{"formula": "cubic gallium arsenide", "case": "interstitial Mo (Moᵢ), net spin 1 μB at charge +1 and 0 μB at charge 0", "xc": "hybrid DFT (HSE06)", "ε(0/1+) − Ev [eV]": 0.86, "Ec − ε(0/1+) [eV]": 0.49}
{"formula": "galena (PbS)", "sg": "Fm-3m", "case": "Ta on Pb's site", "xc": "HSE06 + a hydrogenic model with r²SCAN's band mass", "remark": "spin-orbit coupling matters here, and is left out; less sure for a partly filled d or f shell; this method missed its lab check", "ε(2+/3+) − Ev [eV]": 0.80, "Ec − ε(2+/3+) [eV]": 0.00, "ε(1+/2+) − Ev [eV]": 0.80, "Ec − ε(1+/2+) [eV]": 0.00, "ε(0/1+) − Ev [eV]": 0.80, "Ec − ε(0/1+) [eV]": 0.00}